formula & symmetry & system & theory & remark & result \\
\hline
decomposition of *CH$_{2}$C to *CH$_{2}$ and *C over IrSi(011) with Si termination (axis convention b < a < c) & - & - & optB88-vdW//rev-vdW-DF2 & the same calculation in rev-vdW-DF2 missed its lab check; the barrier may be too low, as DFT didn't follow the whole path & activation barrier from the adsorbed reactant 1.99 eV \\
the reaction CH3N(C)CHCH2N(CH2)CH2* → CH3N(C)CHCH2* + CH2NCH2* on Al/Co-terminated CoAl(110) & - & - & harmonic transition-state theory on r²SCAN+rVV10//rev-vdW-DF2 & the same calculation in rev-vdW-DF2 missed its lab check on barriers; the slab's lower magnetic state isn't used & log10 of the forward rate constant in s⁻¹ (200 °C) 2.3; log10 of the forward rate constant in s⁻¹ (300 °C) 4.3; log10 of the forward rate constant in s⁻¹ (400 °C) 5.7; log10 of the backward rate constant in s⁻¹ (300 °C, per site at unit coverages) -2.1 \\
hydroxyl-covered α-Al$_{2}$O$_{3}$(0001) surface bearing 15.3 bridging OH groups nm⁻² & - & reaction O-H* + TiCl4 → O-TiCl3* + HCl (first ligand exchange), 1.37 nm² cell & RPBE//r²SCAN+rVV10 & r2SCAN+rVV10 missed its lab check on barriers & activation barrier (from an intermediate) 0.42 eV; transition-state energy (relative to the separated reactants) 0.59 eV; reverse barrier (from an intermediate) 0.60 eV; overall barrier (largest rise from any state to a later one, desorption included) 0.59 eV \\
AlRu & Pm-3m, no. 221 & randomly located carbon interstitial defects (C_i), 2.8 per 100 lattice sites & GGA-PBEsol & - & shortest distance from C to the nearest C 3.03 Å; shortest distance from C to the nearest Al 1.88 Å; shortest distance from C to the nearest Ru 1.97 Å; shortest distance from Al to the nearest Al 2.38 Å; shortest distance from Al to the nearest Ru 2.39 Å; shortest distance from Ru to the nearest Ru 2.81 Å \\
Pd2Si & P-62m & free-standing 1.12 nm thick (10-10) film, 14 atomic layers, both faces Pd-terminated and cut 0.34 Å above the next Si layer, 300 K, current along [1-210] & PBEsol + non-self-consistent spin-orbit coupling on rescaled r²SCAN geometries & not checked against measurements & ballistic conductance per width (Fermi level shifted by -0.2 eV) 5.06 G₀/nm; ballistic conductance per width (Fermi level shifted by -0.1 eV) 3.93 G₀/nm; ballistic conductance per width (Fermi level shifted by +0.1 eV) 5.14 G₀/nm; ballistic conductance per width (Fermi level shifted by +0.2 eV) 4.98 G₀/nm \\
O on N's site in a stack of monoclinic HfO$_{2}$(001) between TaN(001) electrodes & - & in the electrode's outer plane at interface 1, at a site bonded to 5 Ta, 7.5×10¹³ per cm² & LAK & one site in one model; not checked against measurements & formation energy at the electrode's Fermi level (against O2 molecules and N2 molecules) -1.46 eV \\
CuCl + N$_{2}$H$_{4}$ → Cu(NH$_{2}$)$_{2}$Cl (gas phase, oxidative addition) & - & - & PW6B95-D3(BJ)//ωB97X-D3(BJ) & the same calculation in ωB97M-V missed its lab check on transition metals' reaction enthalpies; spin-contaminated & reaction enthalpy at 298 K -18.4 kJ/mol \\
amorphous phase of In-Ga-Zn-O with 3:1:1 cation stoichiometry & - & O atom (neighbours In at 2.13 Å (which has 6 O), Ga at 2.13 Å (5 O), In at 2.16 Å (6 O), In at 2.17 Å (6 O)), defect-free, quenched sample 1, 1 eV broadening, energy scale calibrated to ZnO's measured peak & LAK with a full core hole on r²SCAN geometries & not checked against measurements; a learned potential made the glass & peak cross-section of the O K-edge absorption (1st of 3 peaks) 0.94 Mb; peak cross-section of the O K-edge absorption (2nd of 3 peaks) 0.79 Mb; peak cross-section of the O K-edge absorption (3rd of 3 peaks) 0.64 Mb \\
Al(N(CH$_{3}$)$_{2}$)I* → Al(N(CH$_{3}$)$_{2}$)* + I* on Al-terminated Al$_{3}$Ti(110) & - & - & rev-vdW-DF2 & this method puts whole depositions too far uphill & reaction energy (each species adsorbed separately) 0.78 eV \\
bare Mo(110) & - & O atom (in C4H10AlO; bonded to C and Al, and to 2 Mo of the surface) of reacted AlMe2(OiPr) (split into C4H10AlO (on Mo) and CH3 (on Mo)), coverage 0.89 per nm² & RPBE ΔSCF on r²SCAN+rVV10 geometries & its lab check passed, but had no case like this; other products may be lower & core-level O 1s binding energy (from the Fermi level, calibrated to one measured line) 532.06 eV \\
H$_{2}$SO$_{4}$-assisted hydrolysis of the Si–O bond in Si(CH$_{3}$)(OH)$_{2}$-OSiH$_{3}$ (a low-k organosilicate cluster model) in aqueous solution & - & 3 further explicit waters, etchant at 1 mol/L, its parts already together, an alternative to the lowest path found, associative path & ωB97M-V/C-PCM//B3LYP-D4 & this method missed its lab check & Gibbs energy barrier at 25 °C (largest rise from the reactants or any minimum reached first) 75.5 kJ/mol \\
alpha-quartz O$_{2}$Si & - & point defect Cu$_\text{Si}$, net spin 2 μB at charge -1 and 1 μB at charge -2 & DD-r²SCAN & such values missed their lab check & emission width at 0 K (electron capture at charge -1) 0.63 eV; emission width at 0 K (hole capture at charge -2) 0.62 eV \\